First-principles data

* a-InGaZnO$_{4}$ obtained at a quenching rate of 3 K ps⁻¹, O atom (bonded to 2 In and 1 Ga; 3.44 Å from the defect) at an O vacancy (charge 0; the missing O was bonded to 1 In and 2 Ga; nearest metals Ga at 1.7 Å, In at 1.9 Å, Ga at 2.4 Å, In at 3.3 Å and Ga at 3.4 Å): DFT (r2SCAN) (remark: not checked against measurements; a learned potential made the glass; with the core hole its sign may differ) initial-state chemical shift of the O 1s binding energy from its mean in the defect-free film 0.04 eV, O 1s binding energy shift in the initial-state approximation, relative to the same atom without the defect -0.07 eV